{"formula": "ZrCs2Se3", "sg": "Cmcm, #63", "xc": "HSE06", "theoretical smallest direct gap [eV]": 2.14, "theoretical E_g (with SOC) [eV]": 2.12}
{"formula": "PdSb2O4", "sg": "P4/ncc, #130", "xc": "HSE06", "theoretical smallest direct gap [eV]": 1.45, "theoretical E_g (with SOC) [eV]": 1.16, "theoretical lowest direct bandgap including spin-orbit interaction [eV]": 1.47}
{"formula": "BeO", "sg": "P6_3/m, #176", "experiment": "BeO (P63mc): band gap = 10.59 eV (ground-state structure, not zinc-blende)", "xc": "r²SCAN", "theoretical smallest direct gap [eV]": 7.14}
{"formula": "Cr3TeO8", "sg": "P6_3mc, #186", "xc": "HSE06", "theoretical smallest direct gap [eV]": 1.56, "theoretical E_g (with SOC) [eV]": 1.39}